{"formula": "interstitial F at the Σ9 (221)[1-10] symmetric tilt grain boundary in fluorite CoSi2", "case": "area per solute atom of 1.27 nm²", "xc": "DFT-r2SCAN", "remark": "not checked against measurements", "segregation energy from an interstitial site in bulk CoSi2 (negative if bound) (most stable site) [eV]": -1.56}